Calculated properties

[PBE] CrMnTe2 (R3m): density of states within about 0.2 eV of the Fermi level = 0.504 states/eV per atom, mean Fermi velocity = 3.481 10⁵ m/s, spin polarisation near the Fermi level = 85.07 %, largest spin moment on one atom = 4.181 μB
[WC] IrTe2, slab model of the (100) surface, about 10 Å thick: density of states within about 0.2 eV of the Fermi level = 0.522 states/eV per atom
[r²SCAN] alpha-Ti (P63/mmc): density of states within about 0.2 eV of the Fermi level = 0.864 states/eV per atom, mean Fermi velocity = 3.259 10⁵ m/s
[PBE] TaCo2Cu(11-20) (P3m1), 5.3 Å film: density of states within about 0.2 eV of the Fermi level = 1.099 states/eV per atom, spin polarisation near the Fermi level = -23.92 %, largest spin moment on one atom = 1.710 μB